## FePt6Al (P4/mmm)
r²SCAN results
bulk resistivity times mean free path along the axis where the product is largest: 12.2 ×10⁻¹⁶ Ω m²